Calculated properties

Rb2Ra2S3 [C2/m] by hybrid DFT (HSE06) → mean interatomic distance between sulfur and its 6 nearest neighbouring atoms 3.280 Å
Zr4SeS [C2/m] by DFT (r2SCAN) → mean interatomic distance between sulfur and its 6 nearest neighbouring atoms 2.689 Å, mean interatomic distance between selenium and its 6 nearest neighbouring atoms 2.736 Å
ordered MgCdSnSe2.5S0.5 [Cm] by hybrid DFT (HSE06) → mean interatomic distance between sulfur and its 6 nearest neighbouring atoms 2.744 Å, mean interatomic distance between selenium and its 6 nearest neighbouring atoms 2.879 Å
Pb3SnSeS3 [Cm] by DFT (r2SCAN) → mean interatomic distance between sulfur and its 6 nearest neighbouring atoms 2.986 Å, mean interatomic distance between selenium and its 6 nearest neighbouring atoms 3.054 Å
Pb2Sn2Se2TeS [Pmm2] by DFT (r2SCAN) → mean interatomic distance between sulfur and its 6 nearest neighbouring atoms 3.048 Å
KRbLaYS4 [P2/m] by DFT (r2SCAN) → mean interatomic distance between sulfur and its 6 nearest neighbouring atoms 3.077 Å
Rb2LaBiS4 [P2/m] by DFT (r2SCAN) → mean interatomic distance between sulfur and its 6 nearest neighbouring atoms 3.125 Å
MgPb4Te2S2Se [C2/m] by hybrid DFT (HSE06) → mean interatomic distance between sulfur and its 6 nearest neighbouring atoms 2.968 Å, mean interatomic distance between tellurium and its 6 nearest neighbouring atoms 3.153 Å
La6Te4SO [C2/m] by DFT (r2SCAN) → mean interatomic distance between sulfur and its 6 nearest neighbouring atoms 2.958 Å, mean interatomic distance between oxygen and its 6 nearest neighbouring atoms 2.729 Å
PbSn3SeS3 [Amm2] by DFT (r2SCAN) → mean interatomic distance between sulfur and its 6 nearest neighbouring atoms 2.965 Å
YTl2BiSe3S [Pm] by DFT (r2SCAN) → mean interatomic distance between sulfur and its 6 nearest neighbouring atoms 3.063 Å, mean interatomic distance between selenium and its 6 nearest neighbouring atoms 3.103 Å
Mg2PbSeS2 [C2/m] by hybrid DFT (HSE06) → mean interatomic distance between sulfur and its 6 nearest neighbouring atoms 2.741 Å, mean interatomic distance between selenium and its 6 nearest neighbouring atoms 2.866 Å
YTl2BiSeS3 [Pm] by DFT (r2SCAN) → mean interatomic distance between sulfur and its 6 nearest neighbouring atoms 3.030 Å, mean interatomic distance between selenium and its 6 nearest neighbouring atoms 3.078 Å
Ba2Ca4Se5S [C2] by DFT (r2SCAN) → mean interatomic distance between sulfur and its 6 nearest neighbouring atoms 3.038 Å, mean interatomic distance between selenium and its 6 nearest neighbouring atoms 3.095 Å
LaYTl2Te3S [Pm] by DFT (r2SCAN) → mean interatomic distance between sulfur and its 6 nearest neighbouring atoms 3.294 Å, mean interatomic distance between tellurium and its 6 nearest neighbouring atoms 3.298 Å
Ca2SnSeS2 [C2] by DFT (r2SCAN) → mean interatomic distance between sulfur and its 6 nearest neighbouring atoms 2.901 Å, mean interatomic distance between selenium and its 6 nearest neighbouring atoms 2.951 Å